Calculated properties

Compound, Symmetry, System, Method, Remark, Result
Cu3Si2, C2/m, on the lattice of Cu3Ga2, HSE06, -, average DOS within approximately ±0.2 eV of the Fermi level 0.253 states/eV per atom
rhombohedral La2RhTe, R-3m, -, HSE06, -, average DOS within approximately ±0.2 eV of the Fermi level 0.579 states/eV per atom; average electron speed at the Fermi level 4.760 10⁵ m/s
monoclinic Co2NiGe3, C2/m, -, rVV10, -, average DOS within approximately ±0.2 eV of the Fermi level 0.601 states/eV per atom
orthorhombic Ca2IrCuN2, Pmmm, -, r2SCAN, -, average DOS within approximately ±0.2 eV of the Fermi level 0.268 states/eV per atom
hexagonal Zr3ZnPtNiAl3, P-6, -, LDA, "doubtful: the average over energy may be far from the value at the Fermi level itself, and can even change the other way", average DOS within approximately ±0.2 eV of the Fermi level 0.433 states/eV per atom
orthorhombic Ti2HfN3, Immm, -, MS-B86bl, -, average DOS within approximately ±0.2 eV of the Fermi level 0.404 states/eV per atom
tetragonal TiCoAl, I4mm, uniaxial [001] strain of -1%, MS1, -, average DOS within approximately ±0.2 eV of the Fermi level 0.954 states/eV per atom; average electron speed at the Fermi level 2.093 10⁵ m/s; strain energy 0.391 meV atom⁻¹; longitudinal stress in uniaxial tension (+) or compression (−) -0.898 GPa
tetragonal Rh2PdZn3, P4/mmm, "+1% (100) biaxial strain, out-of-plane dimension fixed", vdW-DF2, -, average DOS within approximately ±0.2 eV of the Fermi level 0.479 states/eV per atom; strain energy 2.003 meV atom⁻¹; average in-plane stress (tensile positive) 2.422 GPa